Computed values

Q: What does r2SCAN meta-GGA give for ZrAl$_2$SrO$_6$ (P4/mmm)?
A: The ΔE$_f$ is -3.2 eV/atom.

Q: What does DFT (PBE) give for CdCaF$_4$ (R-3m) (+2.25% biaxial strain in the (10-10) plane)?
A: The c lattice constant is 19.55 Å, the crystal density is 4.453 g/cm^3, the avg. NN distance r$_{NN}$ is 2.343 Å, the shortest F–neighbor distance in the first coordination shell is 2.337 Å, the longest center-to-vertex distance in the F coordination polyhedron is 2.437 Å and the out-of-plane strain normal to (10-10) is -2.310 %.

Q: What does DFT (PBE) give for Zn$_2$LiO$_3$ (C2/c) (-2.4% uniaxial strain along [010])?
A: The calculated band gap is 0.0 eV.

Task: estimate the r2SCAN meta-GGA result for a two-dimensional structure of ordered W$_{0.25}$Mo$_{0.75}$S$_2$ (+4.5% uniaxial strain along a shortest lattice vector).
Answer: lateral strain ε$_{lat}$ (in-plane) -1.188 %